Sc5Te4 [I4/m] / r²SCAN+rVV10 / main component V_zz of the EFG tensor at Te 2.66 ×10²¹ V/m² / EFG asymmetry parameter η at the Te site 0.16
monoclinic Ti2VSe4 [#8] / DFT-r2SCAN / main component V_zz of the EFG tensor at V -1.33 ×10²¹ V/m² / EFG asymmetry parameter η at the V site 0.72 / V quadrupolar coupling magnitude 1.67 MHz / highest pure quadrupole resonance frequency of vanadium 0.338 MHz
Ba2YF7 [P21/c] / DFT-HSE06 / calculated E_g (direct) 9.21 eV / calculated SOC-corrected band gap 9.20 eV
RbCaPSe4 [P21/m] / r²SCAN+rVV10 / effective electron mass in the b direction 0.45 mₑ / effective electron mass at 7° to the ab-plane normal 0.82 mₑ / electron effective mass m_e* at 7° from a 1.1 mₑ